DFT results

Crystal & Space group & Case & Theory & Calculated bandgap energy [eV] & measured \\
\hline
HfWO$_5$ & I4mm & - & PBEsol & 1.27 & - \\
WAsI & P-6m2 & keeping the WPI lattice & PBE & 0.00 & - \\
Ga4N & P-43m & on the lattice of Fe4N & rSCAN & 0.00 & - \\
HfGeO$_4$ & P-4m2 & under 8 GPa & PBE0@PBE & 3.30 & - \\
AsI$_3$ & P-31m & - & HSE06 & 2.47 & AsI3 (R-3): band gap = 2.54 eV (single crystal, linear extrapolation to 0 K) \\
Ti$_2$NbW$_3$Al$_{10}$ & P4mm & (110) in-plane biaxial strain of +3%, no out-of-plane cell relaxation & LDA & 0.00 & - \\
HfSSe & P-3m1 & - & r2SCAN+rVV10 & 1.03 & - \\
ordered Sn$_{0.25}$Ge$_{0.75}$O$_2$ & Immm & +1.6% [010] uniaxial strain, lateral dimensions fixed & PBE+D3(BJ) & 0.81 & - \\